Calculated properties

formula & space group & system & method & result \\
\hline
Ti₃W₃Al₂C₄ & P3m1 & lattice fixed to that of Zr₃W₃Al₂C₄ & optB86b-vdW & DOS within ~0.4 eV of EF 0.475 states/eV per atom \\
silica & Fd3̄m & -1.2% uniaxial strain parallel to [001] & PET-OMAD-S (machine-learned potential) & strain-induced change in total energy 0.596 meV atom⁻¹; applied uniaxial stress (σ > 0 for tension) -0.908 GPa \\